{"compound": "potassium silver telluride KAgTe", "space_group": "P63/mmc, hexagonal", "method": "r2SCAN+rVV10", "min. optical phonon freq. [cm^-1]": 42, "maximum zone-center phonon frequency with LO-TO splitting [cm^-1]": 161, "ν(K) for oscillation in unison with its own images [cm^-1]": 112.8}
{"compound": "Tl2BeSiTe4", "space_group": "I-42m", "method": "r2SCAN+rVV10", "min. optical phonon freq. [cm^-1]": 19, "maximum zone-center phonon frequency with LO-TO splitting [cm^-1]": 444, "ν(Tl) for oscillation in unison with its own images [cm^-1]": 44}
{"compound": "KZnSb", "space_group": "P63/mmc", "method": "r2SCAN+rVV10", "min. optical phonon freq. [cm^-1]": 42, "maximum zone-center phonon frequency with LO-TO splitting [cm^-1]": 229, "ν(K) for oscillation in unison with its own images [cm^-1]": 106.9}
{"compound": "potassium sodium telluride KNaTe", "space_group": "P63/mmc, hexagonal", "method": "r2SCAN+rVV10", "min. optical phonon freq. [cm^-1]": -50, "maximum zone-center phonon frequency with LO-TO splitting [cm^-1]": 210}